First-principles data

DFT-r2SCAN run on Sr₃WN₃ (space group P6₃/m) finished: shear modulus = 33.1 GPa, Young's modulus = 84.1 GPa, Poisson ratio = 0.27, density = 5.56 g/cm³, hydrostatic bulk modulus = 60.9 GPa, universal anisotropy index = 0.09
DFT-r2SCAN run on Mn₄ZnGaN₂ (space group P6̄m2) finished: shear modulus = 69.3 GPa, Young's modulus = 164 GPa, Poisson ratio = 0.18, density = 6.69 g/cm³, hydrostatic bulk modulus = 84.9 GPa, universal anisotropy index = 0.04
DFT-r2SCAN run on YMgZn₂Ga₂ (space group P3̄m1) finished: shear modulus = 51.6 GPa, Young's modulus = 126 GPa, Poisson ratio = 0.22, density = 5.77 g/cm³, hydrostatic bulk modulus = 72.3 GPa, universal anisotropy index = 0.63
DFT-r2SCAN run on Lu2Ge2O7 (space group P41212) finished: shear modulus = 68.9 GPa, Young's modulus = 180 GPa, Poisson ratio = 0.31, density = 7.29 g/cm³, hydrostatic bulk modulus = 157 GPa, universal anisotropy index = 0.47
r2SCAN+U run on MgNiF₆ (space group R3̄) finished: shear modulus = 39.8 GPa, Young's modulus = 92.5 GPa, Poisson ratio = 0.16, density = 3.73 g/cm³, hydrostatic bulk modulus = 41.5 GPa, universal anisotropy index = 2.3
DFT-r2SCAN run on Y6CSe3S2 (space group C2/m) finished: shear modulus = 58.5 GPa, Young's modulus = 144 GPa, Poisson ratio = 0.23, density = 5.37 g/cm³, hydrostatic bulk modulus = 90.3 GPa, universal anisotropy index = 0.62
DFT-r2SCAN run on MgAgAu (space group Imm2) finished: shear modulus = 21.1 GPa, Young's modulus = 58.9 GPa, Poisson ratio = 0.39, density = 10.4 g/cm³, hydrostatic bulk modulus = 91.8 GPa, universal anisotropy index = 18
r2SCAN+rVV10 run on Pb₃SnTe₄ (space group P4/mmm) finished: shear modulus = 28.4 GPa, Young's modulus = 70.5 GPa, Poisson ratio = 0.24, density = 7.73 g/cm³, hydrostatic bulk modulus = 45.0 GPa, universal anisotropy index = 2.5